First-principles data

With HSE06 hybrid DFT, we obtain for the ($\mathrm{Li_{Zn}}$ + $\mathrm{Mg_{Zn}}$) complex in monoclinic InGaZnO$_{4}$ (space group No. 10) (Ga and Zn ordered in rows, charge 0, spin 1/2, about C1 symmetry, nucleus: Mg with 5 O at 1.97 to 2.17 Å, part of the defect, 4.1 Å from the atom with the most spin) (remark: the isotropic part lacks core polarization) a ²⁵Mg Fermi contact term a$_{iso}$ of 0.14 MHz and an anisotropic ²⁵Mg hyperfine coupling constant b (A∥ = a + 2b) of -0.07 MHz.

Calculations on the $\mathrm{Ag_{Zn}}$ defect in zinc-blende ZnS (lowest formation energy configuration for each q) with HSE06 hybrid DFT (remark: not checked against measurements) yield a diagonal component of the isotropic elastic dipole tensor, P$_{11}$ = P$_{22}$ = P$_{33}$ (charge state -1, E$_{F}$ at VBM, positive for lattice expansion) of 3.3 eV.

With HSE06+D3(BJ)//r²SCAN+rVV10, we obtain for a single Sn adatom on Si(100)-(2×1), with one H on each dimer atom (remark: the same calculation in r2SCAN+rVV10 missed its lab check on metal adatoms) an adatom adsorption energy, E$_{ads}$ = E(slab+atom) − E(slab) − E(atom) of -2.341 eV.

Calculations on an ordered alloy with Mg on 1 of 8 In sites in InP (space group F-43m) (neutral In7MgP8 cell of symmetry F-43m, in shear on (111) along [11-2], other stresses relaxed) with RPBE (remark: not checked against measurements; earlier instabilities weren't tested) yield an ideal shear strength (ISS) taken as the first peak in true stress of 3.73 GPa, a critical engineering shear strain at the stress peak of 36.8 % and a Δτ$_{ideal}$/τ$_{ideal}$(pure host) of -15.5 %.

With r2SCAN meta-GGA, we obtain for defect complex of an oxygen vacancy and an added hydrogen atom near the a-ZrO$_{2}$/a-Al$_{2}$O$_{3}$ heterointerface (5.2 angstroms inside the Al$_{2}$O$_{3}$ (amorphous) from interface 1) (remark: one site in one model; the passivant doesn't stay bonded at the defect; its depth differs with its charge; this method missed its lab check) a d(O-H), q = +3 of 1.039 Å, a harmonic wavenumber of the O-H stretching vibration for charge state +3 of 2349 cm⁻¹, an anharmonic ν(O-H), q = +3 of 1704 cm⁻¹, a harmonic O-D stretching-mode wavenumber in the +3 charge state of 1710 cm⁻¹ and an anharmonically corrected O-D stretch wavenumber for charge state +3 of 1357 cm⁻¹.

Calculations on an O atom (bonded to 1 In, 1 Ga and 1 Zn; 3.39 Å from the defect) at an O vacancy (charge 0; the missing O was bonded to 3 In; nearest metals In at 1.8 Å, In at 2.0 Å, In at 2.5 Å, Zn at 3.4 Å and Ga at 3.5 Å) in amorphous In-Ga-Zn-O (In:Ga:Zn = 2:3:1) with HSE06 on r²SCAN geometries (remark: such values missed their lab check; a learned potential made the glass) yield a C_Q (e²qQ/h) of ¹⁷O of 3.82 MHz.

With BEEF-vdW on rev-vdW-DF2 geometries, we obtain for an ordered monolayer of the amine C10H6F17N (R-NH2 → RNH2*, R = 1H,1H,2H,2H-perfluorodecyl) on bare Ir(111) (remark: not checked against measurements; a thicker slab probably binds a little more strongly; a small difference, which magnifies errors) a reaction energy per additional molecule as coverage goes from 2.24 to 2.62 nm⁻² (negative if favourable) of -1.6 eV and a reaction energy per additional molecule as coverage goes from 2.62 to 3.14 nm⁻² (negative if favourable) of -1.5 eV.

Calculations on the recoil ejection of Si(OH) from the surface of Si0.5Ge0.5(100), with OH on each dimer's Si and H on its Ge, on alternate sides of the row (kick along the outward normal to the group Si(OH) as a whole, which has 2 Si-Ge and 1 Si-Si bonds to the surface and whose Si lies 2.13 Å below the highest atom, 1.22 nm² cell at 0 K) with r²SCAN molecular dynamics (remark: not checked against measurements; a weaker kick sends it skimming sideways, and might free it in the end; the threshold for a recoil of one of its atoms alone could be quite different) yield a recoil energy threshold of 7.89 eV and a ratio of the threshold recoil energy T$_{th}$ to the fixed-atom removal energy E$_{rem}$ of 1.33.

Calculations on an O atom (bonded to 3 Hf at 2.02 to 2.13 Å; 2.7 Å from the defect's centre; 4.5 Å into the monoclinic HfO2(010) from the electrode's outer plane) at interstitial C (2.1 Å into the monoclinic HfO2(010) from the electrode's outer plane) in a stack of monoclinic HfO2(010) between TiN(001) electrodes with r2SCAN meta-GGA (remark: one small model of the interface; the stack has a lower, rebuilt form; includes a wider rearrangement of the stack; atoms move off their sites) yield a ground-state QTAIM charge of O of -1.31 e and an on-site electron population difference, core-hole state minus ground state, in bands within ~1 eV of E$_{F}$ of 0.00.

With r2SCAN meta-GGA, we obtain for polar orthorhombic (Pca21) ZrO2 with La on 6.25% of the cation sites and Ta on 6.25% of the cation sites ((001) film at -2% biaxial strain, one quasi-random Zr28La2Ta2O64 cell, uniform polarization reversal with the polar and spacer layers swapping roles) (remark: the same calculation in r2SCAN+rVV10 missed its lab check; real films switch at far lower fields) an intrinsic coercive field from the maximum slope of the switching path, forward of 8.2 MV/cm and an ideal coercive field from the steepest point of the switching energy profile, backward of 8.9 MV/cm.

Calculations on the ($\mathrm{F_{O}}$ + $\mathrm{Zr_{Sc}}$) complex in cubic Sc$_{2}$O$_{3}$ (space group No. 206) (lowest formation energy configuration for each q) with r2SCAN meta-GGA (remark: not checked against measurements) yield a lowest eigenvalue of the elastic dipole tensor in charge state 0 (positive for lattice expansion) of 6.3 eV, an intermediate eigenvalue of the elastic dipole tensor in charge state 0 (positive for lattice expansion) of 8.6 eV and an elastic dipole tensor, max. principal value (q = 0, > 0 for expansion) of 9.5 eV.

Calculations on CH4 adsorbed on bare tetragonal SrTiO3(001), TiO2-ended (coverage 0.83 per nm², intact) with ωB97M-V//r²SCAN+rVV10 (remark: the real surface's reconstruction is left out) yield an E$_{ads}$ (negative for stable adsorption) of -0.26 eV.